DFT results

revTPSS run on Hf2Ti4SiGeO16 (I222) (remark: doubtful: it includes the strain energy of another functional's geometry) finished: alloy formation enthalpy from the C222 parent compounds HfTi2GeO8 and HfTi2SiO8 = -0.162 meV per atom